r²SCAN run on Cu2Ga2TeSe3(110) surface (space group C2), Cu-terminated, with Se beneath, from the bulk band edges finished: ionization potential (IP) = 5.06 eV
r²SCAN run on Ag2Cu(NO3)4 (space group P-1), (100) surface, ending in half a plane of O over NO (out of NO3) and O, from the bulk band edges finished: ionization potential (IP) = 7.24 eV
HSE06 run on CrTi2O5(010) surface (space group P-1), O-terminated, with O and 2 Ti beneath, from the bulk band edges finished: ionization potential (IP) = 5.21 eV
HSE06 run on Ba2Sn (space group Pnma), (100) surface, ending in Ba over Ba, from the bulk band edges finished: ionization potential (IP) = 1.97 eV
r²SCAN+rVV10 run on BaSrSnSe4(110) surface (space group Ama2), Se-terminated, with Se and Se beneath, from the bulk band edges finished: ionization potential (IP) = 6.24 eV
HSE06 run on Sr6Y2Al4O15(20-1) surface (space group C2), terminated by a half-occupied layer of Sr, with O beneath, from the bulk band edges finished: ionization potential (IP) = 5.78 eV
r²SCAN+U run on SrV2O5(010) surface (space group Pmmn), O-terminated, with V, O and SrO beneath, from the bulk band edges finished: ionization potential (IP) = 5.25 eV
HSE06 run on Al4Cr2O9 (space group P-3c1), (0001) surface, ending in Cr over 3 O, from the bulk band edges finished: ionization potential (IP) = 5.50 eV
HSE06 run on K6HgSe4 (space group P63mc), (11-20) surface, ending in K over KSe, from the bulk band edges finished: ionization potential (IP) = 3.39 eV
HSE06 run on CaAg2(CO3)2(01-15) surface (space group R-3), O-terminated, with O and O beneath, from the bulk band edges finished: ionization potential (IP) = 6.47 eV
r²SCAN run on Ruddlesden-Popper Ba2ZrO4(110) surface (space group I4/mmm), terminated by a half-occupied layer of O, with Ba2ZrO2 beneath, from the bulk band edges finished: ionization potential (IP) = 5.43 eV
HSE06 run on ZnRhF6 (space group R-3), (0001) surface, ending in 3 F over Rh, from the bulk band edges finished: ionization potential (IP) = 10.26 eV
HSE06 run on Ag2In2TeSe3(001) surface (space group C2), Ag-terminated, with Te beneath, from the bulk band edges finished: ionization potential (IP) = 5.63 eV
HSE06 run on TaVO4 (space group I41md), (100) surface, ending in O over TaVO2, from the bulk band edges finished: ionization potential (IP) = 7.18 eV
r²SCAN+rVV10 run on MgSn5Te6(010) surface (space group C2/m), Sn2Te2-terminated, with MgSnTe2 beneath, from the bulk band edges finished: ionization potential (IP) = 4.47 eV
r²SCAN run on monoclinic lanthanum scandium borate(10-2) surface (space group C2/c), terminated by a half-occupied layer of B4O12, with LaSc3 beneath, from the bulk band edges finished: ionization potential (IP) = 7.59 eV
HSE06 run on TiSn4O10(112) surface (space group P-1), terminated by 5 O, with Ti2Sn8O10 beneath, from the bulk band edges finished: ionization potential (IP) = 8.67 eV
HSE06 run on VRhAs (space group Pnma), (100) surface, ending in V over Rh, from the bulk band edges finished: ionization potential (IP) = 3.71 eV
r²SCAN+rVV10 run on boron thiophosphate(011) surface (space group I222), S-terminated, with S and BP beneath, from the bulk band edges finished: ionization potential (IP) = 6.10 eV
r²SCAN+rVV10 run on Ca5GeSe6(10-1) surface (space group C2/m), Ca5GeSe6-terminated, with Ca5GeSe6 beneath, from the bulk band edges finished: ionization potential (IP) = 4.86 eV
HSE06 run on ordered AlSb0.5P0.5(101) surface (space group I-42d), terminated by a half-occupied layer of Sb, with Al beneath, from the bulk band edges finished: ionization potential (IP) = 5.42 eV
HSE06 run on LaAg2InF8(10-1) surface (space group P2/m), terminated by 2 F, with 2 F and LaAg2In beneath, from the bulk band edges finished: ionization potential (IP) = 8.20 eV
HSE06 run on CaGe(PO4)2(001) surface (space group C2/m), terminated by a half-occupied layer of Ca, with O beneath, from the bulk band edges finished: ionization potential (IP) = 6.05 eV
HSE06 run on strontium vanadate fluoride(10-11) surface (space group P63/m), terminated by a half-occupied layer of O, with Sr, O, a half-occupied layer of O and SrVO beneath, from the bulk band edges finished: ionization potential (IP) = 7.07 eV
HSE06 run on Mg2SnSe4(010) surface (space group Pnma), terminated by a half-occupied layer of MgSe2, with MgSnSe2 beneath, from the bulk band edges finished: ionization potential (IP) = 6.12 eV
r²SCAN run on In2O(PO4) (space group P-1), (10-2) facet, O-terminated, with O and O beneath, from the bulk band edges finished: ionization potential (IP) = 6.69 eV
r²SCAN run on GaAlO3 (space group Pna21), (100) surface, ending in 2 O (out of Ga2Al2O3) over Ga2Al2O (out of Ga2Al2O3) and 6 O, from the bulk band edges finished: ionization potential (IP) = 7.63 eV
r²SCAN+U run on MnNbO4 (space group C2/m), (010) surface, ending in MnNbO4 over MnNbO4, from the bulk band edges finished: ionization potential (IP) = 5.83 eV
r²SCAN run on ilmenite-type magnesium titanium trioxide(0001) surface, Mg-terminated, with 3 O beneath, from the bulk band edges finished: ionization potential (IP) = 6.06 eV
r²SCAN run on T′-La2CuO4 (space group I4/mmm), (103) surface, ending in half a plane of O over O and La, from the bulk band edges finished: ionization potential (IP) = 5.28 eV
HSE06 run on Cd2BeO3(110) surface (space group Cmc21), O-terminated, with CdBeO beneath, from the bulk band edges finished: ionization potential (IP) = 6.98 eV
HSE06 run on calcium titanium trioxide(001) surface (space group Cmcm), Ca2O2-terminated, with O beneath, from the bulk band edges finished: ionization potential (IP) = 4.92 eV